DFT results

Ge2Bi3SbTe8 in Pm; optB88-vdW (remark: doubtful: it includes the strain energy of another functional's geometry); GeBi2Te4–GeSb2Te4 mixing energy (R-3m endmembers as reference) 0.214 meV per atom